Q: What does rev-vdW-DF2 give for monoclinic PtPdSe3S (C2/m, No. 12) (46% unlike-species pairs, P-1 ordering) (remark: doubtful: it relaxed to a cell whose proportions differ from the given one's by over 8%)?
A: The density of states within about 0.4 eV of the Fermi energy is 0.341 states/eV per atom and the energy relative to the Cm ordering is -41.78 meV atom⁻¹.